First-principles data

Mg<sub>3</sub>Pd (P6<sub>3</sub>/mmc); r2SCAN meta-GGA; E<sub>f</sub>: -0.4 eV atom⁻¹
Li<sub>3</sub>BeTeCl<sub>3</sub> (R3m); r2SCAN+rVV10; E<sub>f</sub>: -1.6 eV atom⁻¹